Simulation summary

N2 on the fully Si–Cl terminated Si(111) surface, non-dissociative adsorption, θ = 0.87 nm⁻² by r2SCAN+rVV10 → shortest nonbonded distance from adsorbate N to surface Cl 3.50 Å, largest change in N-N bond length on adsorption 0.001 Å
ordered Hf0.5Zr0.5O2 (#7), Sr_{Hf} defect, total magnetization (μB): 1 for q = -1, 0 for q = -2 by r²SCAN (remark: one charge is never the lowest (negative U); such barriers missed their lab check, and real ones can be far lower) → classical capture barrier from the configuration-coordinate curves (electron capture at charge -1) 1.03 eV
reaction Rh(acac)(cod)* → Rh(cod)* + acac* on Rh(111) precovered with 15.9 Zn per nm², 1.57 nm² cell, acac: acetylacetonate, cod: 1,5-cyclooctadiene by harmonic transition-state theory on rev-vdW-DF2 (remark: this method missed its lab check on clean surfaces' barriers; may be too fast, as any rise to the separated fragments isn't counted) → log10 of the forward rate constant in s⁻¹ (200 °C) 10.9, log10 of the forward rate constant in s⁻¹ (300 °C) 11.3, log10 of the forward rate constant in s⁻¹ (400 °C) 11.7, log10 of the reaction probability per collision from the gas (300 °C) -0.2
bare Ir(111) surface, Cl atom (bonded to In) of intact adsorbed InCl3, coverage 0.98 × 10¹⁴ cm⁻² by RPBE ΔSCF on r2SCAN+rVV10 geometries (remark: not checked against measurements; at best metastable, as a reacted form is lower; a charge-transfer final state, so the main line may lie higher) → core-level Cl 2p3/2 binding-energy shift (relative to Cl bonded to In in gaseous InCl3, after adding the adsorbate-free surface's work function) -2.63 eV
a-GaZnO (Ga:Zn = 2:1), Ga atom (neighbours O at 1.82, 1.83 and 1.94 Å; H at 1.60 Å; nearest metal Zn at 2.79 Å; 1.6 Å from the defect) at an O vacancy holding two H (charge 0; as two H on metals; the missing O was bonded to 2 Ga and 2 Zn; nearest metals Ga at 2.2 Å, Ga at 2.4 Å, Zn at 2.5 Å, Zn at 2.6 Å and Ga at 3.6 Å) by r2SCAN ΔSCF (remark: not checked against measurements; a learned potential made the glass) → core-level Ga 2p binding-energy shift (relative to its element's mean in the defect-free film) -0.01 eV
a-InGaZnO (In:Ga:Zn = 3:2:1), Ga atom (bonded to 4 O; 1.73 Å from the defect) at an O vacancy (charge +2; the missing O was bonded to 1 In and 2 Ga; nearest metals Ga at 1.7 Å, In at 2.3 Å, Ga at 2.9 Å, Ga at 3.0 Å and In at 3.5 Å) by r²SCAN (remark: not checked against measurements; a learned potential made the glass; without the cell's charged background, about 0.2 eV higher per unit of positive charge; with the core hole its sign may differ) → initial-state Ga 1s binding-energy shift (relative to its element's mean in the defect-free film) 0.20 eV, initial-state Ga 1s binding-energy shift (relative to the same atom without the defect) 0.24 eV
c-BN, Ti_{B} defect, charge -1, spin 1, about Td symmetry, nucleus: N with 4 B at 1.53 to 1.57 Å, 4.0 Å from the atom with the most spin, mean of 12 alike by r2SCAN on HSE06 geometries (remark: in a test radical the isotropic part was over 25% off the all-electron value) → isotropic ¹⁴N hyperfine coupling a 1.72 MHz, axial ¹⁴N hyperfine coupling b (A∥ = a + 2b) 0.12 MHz
C2H4 on pristine rutile-type TiO2(110), non-dissociative adsorption, θ = 0.87 nm⁻² by rev-vdW-DF2//r2SCAN+rVV10 (remark: depends on the slab's thickness) → adsorption energy (negative if bound) -0.51 eV
InAl3P4 (P-43m), interstitial Au, an ordered alloy by HSE (remark: a lower state may be missing; spin-orbit coupling matters here, and is left out; less sure for a partly filled d or f shell; the host's gap may be too narrow; this method missed its lab check) → transition level above valence band (+1/0) 1.79 eV, transition level below conduction band (+1/0) 0.61 eV, transition level above valence band (0/-1) 2.10 eV, transition level below conduction band (0/-1) 0.31 eV
CH3N adsorbed on Al/Cu-terminated θ-CuAl2 (101) slab by r2SCAN+rVV10//rev-vdW-DF2 (remark: the same calculation in rev-vdW-DF2 missed its lab check) → formation energy (against CH4(g), NH3(g) and H2(g)) 0.39 eV
alpha-SnO, V_{Sn}–F_{O}, charge -1, atom: O with 3 Sn at 2.10 to 2.12 Å, 2.4 Å from the defect by HSE06 ΔSCF on r2SCAN geometries (remark: such values missed their lab check) → core-level O 1s binding-energy shift (relative to the perfect crystal) -0.64 eV
O vacancy near the interface of HfO2/SiO2 on Si(001), interface 3 (2nd SiO2/HfO2) + 4.6 Å into a-HfO2, site with 3 bonded Hf by HSE (remark: one site in one model) → net spin moment (charge state +2) 0.00 μB, shortest distance across the vacancy, Hf-Hf (charge state +2) 4.03 Å
aqueous oxidation of the SiHF-Si back bond at an edge site of an H-capped Si10 cluster modelling silicon (100), by H2O2 with HF, 3 extra explicit water molecules, etchant 1 M with components pre-complexed, non-lowest alternative, concerted one-step oxidation by ωB97M-V/SMD//B3LYP-D4 (remark: this method missed its lab check) → Gibbs energy barrier at 25 °C (largest rise from the reactants or any minimum reached first) 91.1 kJ/mol
sinoite (Si2N2O), O_{N}–N_{O}, charge -1, spin 1/2, about C1 symmetry, nucleus: O with 2 Si at 1.62 to 1.67 Å, part of the defect, 2.87 Å from the atom with the most spin by HSE (remark: this charge is never the stable one) → isotropic ¹⁷O hyperfine coupling a 0.25 MHz, axial ¹⁷O hyperfine coupling b (A∥ = a + 2b) -0.16 MHz, quadrupole coupling eQVzz/h of ¹⁷O -5.02 MHz, field-gradient asymmetry η 0.47, net spin on the atom (in its Voronoi cell) 0.000 electrons
Zn-Zr co-doped wurtzite AlN with 8.33% Zn and 8.33% Zr on the cation sites, (0001) film under +3% biaxial strain, one quasirandom Al40Zn4Zr4N48 supercell, lowest of the unconstrained polarization-reversal paths found, 48 f.u. reversed by r2SCAN+rVV10 → volume per cation site (at the transition state) 22.48 Å³, c/a ratio (at the transition state) 1.499, calculated band gap (at the transition state) 2.5 eV
reactant-side complex on the gas-phase abstraction pathway from Hf(CH3O)4 + O to Hf(CH3O)3(HCHO) + OH, spin multiplicity 3 by ωB97X-D3(BJ) → C-H distance (bond that the reaction breaks) 1.10 Å, C-H Mayer bond order (bond that the reaction breaks) 0.97, O-H distance (bond that the reaction forms) 3.03 Å, O-H Mayer bond order (bond that the reaction forms) 0.00
zinc-blende Si0.5Ge0.5 (#216), Co_{Si} defect, an ordered alloy, charge -1, spin 1, about Cs symmetry, nucleus: Co with 4 Ge at 2.36 to 2.41 Å, part of the defect and with the most spin by HSE (remark: transition-metal guests' couplings missed their lab check; the orbital term is left out, and may be large) → isotropic ⁵⁹Co hyperfine coupling a -73.8 MHz, axial ⁵⁹Co hyperfine coupling b (A∥ = a + 2b) -30.0 MHz
clean (10-10)-oriented GaN surface, surface N atom (bonded to 3 Ga, and to F of the adsorbate; 0.1 Å below the adsorbate-free surface's top heavy atom) beside reacted SF6 (split into F3S (on N), F (on N) and 2 × F (on Ga)), coverage 1.01 × 10¹⁴ cm⁻² by r2SCAN+rVV10 (remark: other products may be lower) → shortest bond length N-Ga 1.94 Å, longest bond length N-Ga 2.00 Å, bond length N-F (to the adsorbate) 1.47 Å
4H-SiC (#186), Si_{C}–Mg_{Si}, cubic-like C and Si lattice sites, q = +2: m_tot = 2 μ_B, q = +1: m_tot = 1 μ_B, metastable geometry used for q = +1 by DD-r2SCAN (remark: one charge is never the lowest (negative U); it has rearranged away from the named sites; such barriers missed their lab check, and real ones can be far lower) → Marcus capture barrier (electron capture at charge +2) 0.59 eV, classical capture barrier from the configuration-coordinate curves (hole capture at charge +1) 2.23 eV, Marcus capture barrier (hole capture at charge +1) 2.25 eV
(101) surface of α-cristobalite SiO2 with a single-silanol density of 4.9 nm⁻², C atom (in C4H11O2Si; bonded to 2 H, O and C; one of 2 alike) of the adsorbed product of the step O-Si(OEt)3* → O-SiH(OEt)2* + MeCH=O (earlier: Si(OEt)4 binds at O-H and loses OEt as EtOH), coverage 0.61 × 10¹⁴ cm⁻² by HSE06 ΔSCF on r2SCAN+rVV10 geometries (remark: not checked against measurements; the product may have lower forms) → core-level C 1s binding-energy shift (relative to C bonded to 2 H, O and C in gaseous Si(OEt)4) 0.38 eV
hydroxylated wurtzite ZnO(10-10) with 3.0 terminal OH, 3.0 bridging OH and 3.0 H2O per nm², Cl atom (in ClMoO2; bonded to Mo) of reacted MoO2Cl2 (split into ClHMoO3 (with OH from the slab, with no bond to the surface) and Cl (on Zn)), coverage 0.75 × 10¹⁴ cm⁻² by r2SCAN+rVV10 (remark: other products may be lower) → bond length Cl-Mo 2.27 Å, height above the adsorbate-free surface's top heavy atom 3.1 Å
SiHCl3/PtSi(011) (b < a < c setting, Si-terminated) with 6.3 Cl/nm² preadsorbed, supercell area of 1.58 nm² by rev-vdW-DF2 → Cl-Si bond length within the adsorbate 2.05 Å, Si-H bond length within the adsorbate 1.48 Å
pre-reactive complex for gas-phase ligand exchange between RhCl(CO)2 and SiF4 to form RhF(CO)2 and SiClF3, singlet state by PW6B95-D3(BJ)//ωB97X-D3(BJ) (remark: not checked against measurements) → enthalpy at 298 K relative to the separated reactants -35.5 kJ/mol
Cu-Pt compound Cu3Pt (#221), (111) cleavage, AuCu₃-type structure, d = 2.13 Å at the cleavage plane, both halves Cu+Pt-terminated by r²SCAN → traction (at a rigid opening of 0.15 Å) 14.7 GPa, traction (at a rigid opening of 0.3 Å) 21.8 GPa, traction (at a rigid opening of 0.45 Å) 23.8 GPa, traction (at a rigid opening of 0.6 Å) 23.1 GPa, traction (at a rigid opening of 0.8 Å) 20.3 GPa, traction (at a rigid opening of 1.05 Å) 15.8 GPa